formula, system, method, remark, Ns↑ − Ns↓ in the atom's PAW sphere [electrons]
amorphous InGaZnO4 (a-InGaZnO4), "H atom (neighbours Zn at 1.68 Å (which has 3 O), In at 1.98 Å (6 O); nearest O at 2.41 and 2.74 Å) at an O vacancy with one H 4.1 Å away (charge 0; as H on metal; the missing O was bonded to 2 In, 1 Ga and 1 Zn; the metals nearest to the vacant site are In at 1.9 Å, In at 2.1 Å, Zn at 2.2 Å, Ga at 3.3 Å and Ga at 3.4 Å)", HSE06 on r2SCAN geometries, a learned potential made the glass; it may ionize in a larger cell; this form is never the stable one in HSE06, 0.003